DFT results

| formula | case | functional | remark | solute contribution to the specific grain boundary resistance [fΩ m²] | area-specific resistance [fΩ m²] | mean electron reflectance [%] | ballistic Landauer conductance per unit area [×10¹⁵ S/m²] |
|---|---|---|---|---|---|---|---|
| B at the Σ19 (331)[1-10] symmetric tilt grain boundary in fcc Cu | interstitial, 0.9 solute atoms per nm² | LAK + Landauer transport | the same calculation in r2SCAN missed its lab check on pure metals' clean boundaries; may not be converged | 0.004 | 0.268 | 23.6 | 0.8815 |
| P at the Σ3 (112)[1-10] symmetric tilt grain boundary (coherent twin) in bcc W | substituting for W, 8.13 solute atoms per nm² | r2SCAN + Landauer transport | this method missed its lab check on pure metals' clean boundaries; the solute changed the boundary's structure; may not be converged | 0.938 | 1.93 | 61.8 | 0.3199 |